Simulation summary

## HZO [Pc, monoclinic], H_i–Ta_Hf center, polar orthorhombic phase, Hf and Zr in alternate (001) planes, charge +1, spin 1/2, about C1 symmetry, nucleus: O with 1 Ta at 2.13 Å, 2 Zr at 2.16 to 2.26 Å, 1 Hf at 2.26 Å and 1 H at 2.43 Å, 2.13 Å from the atom with the most spin
r2SCAN on HSE06 geometries results
remark: this charge is never the stable one
quadrupole coupling eQVzz/h of ¹⁷O: 0.96 MHz
net spin on the atom (in its Voronoi cell): 0.037 electrons